| Formula | Space group | Case | Functional | Remark | Substitution energy E_sub [eV] |
|---|---|---|---|---|---|
| Cu3PSSe3 | Cm, #8 | Bi replacing Se (BiSe) (site 1 of 2), 1-in-12 replacement | TM | doubtful: it includes the strain energy of another functional's geometry | 1.36 |
| RhZn7 | Fm-3m, #225 | Ir replacing Rh (IrRh), 1-in-4 replacement | r²SCAN+SOC | - | 0.54 |
| Ta2As3P | C2/m, #12 | Sb replacing As (SbAs) (8-fold site), 1-in-18 replacement | SCAN+rVV10 | doubtful: it includes the strain energy of another functional's geometry | 0.94 |
| Sc3HfPd4 | R-3m, #166 | W replacing Hf (WHf), 1-in-4 replacement | rev-vdW-DF2 | doubtful: it includes the strain energy of another functional's geometry | 2.92 |
| RbInMo2O8 | P-3m1, #164 | N replacing O (NO) (1-fold site), 1-in-24 replacement | PBEsol | - | 5.34 |
| Cr2B | I4/mcm | Ga substituting for B, 1 in 8 | LDA | doubtful: it includes the strain energy of another functional's geometry | 3.62 |
| CdGa4O7 | C2/c, #15 | Ni replacing Ga (NiGa) (site 2 of 2), 1-in-8 replacement | PBEsol | - | 4.03 |
| n = 2 Ruddlesden–Popper Sr3Ti2O7 | - | W replacing Sr (WSr) (12-fold site), 1-in-12 replacement | PBEsol | doubtful: the cell isn't fully relaxed | 8.72 |
| NbW2S3Te3 | Cm, #8 | As replacing S (AsS) (site 2 of 3), 1-in-9 replacement | rVV10 | - | 1.72 |
| In2Ga2PAs3 | Amm2, #38 | Al replacing In (AlIn), 1-in-8 replacement | PBEsol | - | -0.57 |
| CaNb6Sn6 | P6/mmm | Bi substituting for Sn (site 2 of 3), 1 in 18 | r2SCAN | - | 0.33 |
| Cs3LaI6 | P42/m, #84 | Cl replacing I (ClI) (5-fold site), 1-in-24 replacement | r2SCAN | - | -0.83 |
| cubic perovskite BaNbO3 | Pm-3m, #221 | Al replacing Nb (AlNb), 1-in-7 replacement | r²SCAN+SOC | doubtful: it includes the strain energy of another functional's geometry | -0.79 |
| TiNi5Si | P4/mmm, #123 | Co replacing Ni (CoNi) (12-fold site), 1-in-20 replacement | MACE-MPA-0 (machine-learned potential) | - | 0.42 |
| MgZn7O8 | R3m, #160 | Sn replacing Zn (SnZn) (site 4 of 7), 1-in-21 replacement | PBEsol | - | 1.36 |
| Ni2VPO7 | Cm, #8 | Cr replacing Ni (Cr_Ni), 1-in-6 replacement | HSE06 | - | -1.92 |